Computed values

GaN (P63mc), ordered alloy with Be on 1 of 8 Ga sites, wurtzite structure, neutral Ga7BeN8 cell of symmetry P3m1 / GGA-PBEsol / mean lattice parameter ⟨a⟩ (host-cell basis): 3.139 angstrom / c_avg (host-cell basis): 5.122 angstrom
AlN (aluminium nitride) (P63mc), ordered alloy with carbon at a site fraction x = 1/8 on the nitrogen sublattice, wurtzite structure, neutral Al8N7C cell of symmetry Cm / RPBE / mean lattice parameter ⟨a⟩ (host-cell basis): 3.158 angstrom / c_avg (host-cell basis): 5.127 angstrom
Si (elemental silicon) (Fd-3m), ordered alloy with tin at a site fraction x = 1/8 on the silicon sublattice, modeled as electrically neutral Si7Sn in a P-43m cell / r²SCAN / mean lattice parameter ⟨a⟩ (host-cell basis): 5.579 angstrom / ΔV per Sn atom vs. the undoped host: 12.6 Å³